Sb 6-atom cluster supported on TiN(111) with a complete F layer occupying the next layer of N sites (non-reacted adsorption configuration) was studied in GGA-PBEsol (remark: the same calculation in r2SCAN+rVV10 missed its lab check; an idealized termination), where its energy change on going from the flat-lying to the heaped or upright form equals -1.79 eV.

Within r2SCAN on HSE06 geometries, In on Hf's site next to Y on Hf's site in monoclinic HfO2 in P21/c (charge -1, spin 1/2, about C1 symmetry, nucleus: Y with 7 O at 2.17 to 2.34 Å, part of the defect, 4.3 Å from the atom with the most spin) (remark: this charge is never the stable one) is found to have a Voronoi spin population of the atom of 0.002 electrons.

Within ωB97M-V/C-PCM//B3LYP-D4, the aqueous cleavage of the Si-Si bond of Si(OH)-Si at a corner of a ten-atom cage cut from silicon and capped with H, as on a (111) face (a cluster model of silicon) by water (helped by NH3) (extra explicit H2O: 3, etchant: 1 mol/L, pathway: direct, no adduct) (remark: this method missed its lab check) is found to have a free energy of the pre-reaction complex with respect to the isolated reactants at 25 °C of 20.7 kJ/mol, a Gibbs free energy of TS1 (Si–O formation, Si–Si cleavage and H transfer) relative to the separated reactants at 25 °C of 59.4 kJ/mol, a Gibbs free energy of the intermediate (bond cleaved, new group on the central atom) relative to the separated reactants at 25 °C of 42.5 kJ/mol, a ΔG of TS2 vs. separated reactants (H transfer, 25 °C) of 54.0 kJ/mol and a ΔGPC relative to isolated reactants (T = 25 °C) of -46.9 kJ/mol.

OH⁻-induced splitting of SiF3-OSiH3 (SiO2 model cluster) at its Si–O bond under aqueous conditions (etchant 1 mol dm⁻³, 1 additional explicit solvent water, associative mechanism) was studied in DLPNO-CCSD(T)/CBS//B3LYP-D4 plus ωB97M-V/SMD solvation (remark: this method missed its lab check; with so few waters the barrier may be far off), where its largest free energy barrier at 25 °C measured from the reactants or any preceding minimum equals 84.3 kJ/mol and its log10 of the Eyring rate constant per bond (s⁻¹) at 25 °C and 1 M etchant equals -2.0.

Within rev-vdW-DF2, a parallel bilayer of MoSi2N4 in AbBcBbA AbBcBbA stacking (out-of-plane pressure of 2 GPa, stacking labeled bottom to top, anions in uppercase) (remark: not checked against measurements) is found to have an energy (enthalpy) relative to AbBcBbA BcCaCcB stacking of 97.69 meV per unit cell and a perpendicular distance between facing atomic planes of neighbouring layers of 3.258 Å.

Within r2SCAN+rVV10//rev-vdW-DF2, the reaction H2* → 2 H* on Rh(111) precovered with 4.0 CHC per nm² (1.01 nm² cell) (remark: the same calculation in rev-vdW-DF2 missed its lab check on clean surfaces' barriers; the surface itself rearranges; the slab's lower magnetic state isn't used; the top lies below the separated reactants or products) is found to have a transition-state energy relative to the separately adsorbed products of 0.80 eV, a saddle-point energy with respect to the gaseous reactant of -0.46 eV and a transition-state destabilisation relative to the clean surface, both energies referenced to the gas (positive = less stable) of 0.18 eV.

one adsorbed P atom on an Ag(100) substrate was studied in transition-state theory on RPBE with r2SCAN+rVV10's prefactor (remark: the same calculation in r2SCAN+rVV10 missed its lab check on barriers), where its per-path rate constant for hopping in the lowest-barrier direction at 25 °C equals 0.00022 s⁻¹, its per-path rate constant for hopping in the lowest-barrier direction at 100 °C equals 0.43 s⁻¹, its per-path rate constant for hopping in the lowest-barrier direction at 250 °C equals 2400 s⁻¹ and its per-path rate constant for hopping in the lowest-barrier direction at 400 °C equals 280000 s⁻¹.

gaseous InCl2(NiPr2) (name: dichloro(diisopropylamido)indium) was studied in B2GP-PLYP-D3(BJ)//ωB97X-D3(BJ) (remark: not checked against measurements; the ion is at best metastable), where its adiabatic ionization energy equals 7.61 eV.

one Ti atom on suspended single-layer 1H-WS2 with a vacancy cluster of one W plus its six nearest-neighbour S atoms was studied in r2SCAN+rVV10 (remark: not checked against measurements; the empty opening is metastable; leaving the opening costs more), where its through-sheet diffusion barrier from the deepest site equals 0.17 eV.

Within ωB97M-V/SMD//B3LYP-D4, Si-Si back-bond oxidation of edge SiH(OH)-Si on an H-saturated Si10 cluster mimicking a (100) silicon face, by H2O2 and HF in water (3 extra explicit H2O, preassociated etchant at 1 mol/L, multistep oxidation) (remark: this method missed its lab check) is found to have a largest free energy barrier at 25 °C measured from the reactants or any preceding minimum of 73.8 kJ/mol and a lg(k/s⁻¹) per bond from Eyring theory at 25 °C and c(preassociated etchant) = 1 mol/L of -0.1.

Within r2SCAN+rVV10//rev-vdW-DF2, the reaction Al(C2H5)3* → Al(C2H5)2* + C2H5* on Al/Ir-terminated IrAl(110) precovered with 2.9 CH2CHCH2 per nm² (simulation cell of 1.02 nm² in the surface plane) (remark: the same calculation in rev-vdW-DF2 missed its lab check on clean surfaces' barriers; an adsorbed state may be short-lived; it may split as it lands; the barrier may be too high, as the path starts above the reactants' lowest state; the layer rearranges into a higher form than its reference, and a lower one may exist; no saddle was found on the path) is found to have a peak energy of the proposed reaction pathway with respect to the adsorbed reactant of 0.82 eV.

the reaction SiH2I2* → SiHI2* + H* on Si-terminated CoSi2(111) precovered with 2.7 Me-amd per nm² (1.49 nm² cell, Me-amd: N,N'-dimethylacetamidinate) was studied in RPBE//rev-vdW-DF2 (remark: not checked against measurements; the layer rearranges into a lower form than its reference; the layer rearranges into a higher form than its reference, and a lower one may exist; the layer has a lower arrangement that the search missed), where its ΔEr (each adsorbed species calculated separately) equals 0.04 eV.

Within r²SCAN, ScN in Fm-3m (in shear on (111) along [11-2], other stresses relaxed) (remark: past the first instability in r2SCAN) is found to have an elastic strain energy per atom at a shear strain of 31.5% of 513.3 meV atom⁻¹, an elastic strain energy per atom at a shear strain of 35% of 613.0 meV atom⁻¹, an elastic strain energy per atom at a shear strain of 38.5% of 715.1 meV atom⁻¹, an elastic strain energy per atom at a shear strain of 42% of 819.7 meV atom⁻¹, an elastic strain energy per atom at a shear strain of 45.5% of 924.3 meV atom⁻¹ and an elastic strain energy per atom at a shear strain of 49% of 1028.8 meV atom⁻¹.

gaseous Fe(PF3)3 (name: tris(trifluorophosphine)iron) was studied in binary-encounter-Bethe (BEB) theory on G0W0 levels//ωB97X-D3(BJ) (remark: not checked against measurements), where its maximum of the total ionization cross section σ_ion(E) for electron collisions equals 22.3 Å² and its incident electron energy at maximum ionization cross section equals 110 eV.

Within ωB97X-D3(BJ), the gas-phase protolysis Ru(Me-amd)2(CO)2 + (CH3)3CNH2 → Ru((CH3)3CNH)(Me-amd)(CO)2 + HMe-amd (HMe-amd: N,N'-dimethylacetamidine, Me-amd: N,N'-dimethylacetamidinate) is found to have a newly formed H–N bond distance in product 2 of 1.00 Å and a second-product Mayer bond order for the newly created H–N bond of 0.97.

An O atom (bonded to 4 Zn; 2.95 Å from the defect) at an O vacancy with one H 2.5 Å away (charge -1; as H on metal; the missing O was bonded to 2 In and 2 Zn; the metals nearest to the vacant site are In at 1.6 Å, In at 1.9 Å, In at 2.5 Å, Zn at 2.5 Å and Zn at 2.8 Å) in In-Ga-Zn oxide (amorphous, 5:1:6 metal atomic ratio) was studied in HSE06 on r2SCAN geometries (remark: such values missed their lab check; a learned potential made the glass; it may ionize in a larger cell; metals trap two of the electrons, and in HSE06 such forms are almost never as stable as charge +1; includes a lasting rearrangement of the glass), where its ¹⁷O C_Q equals -3.86 MHz.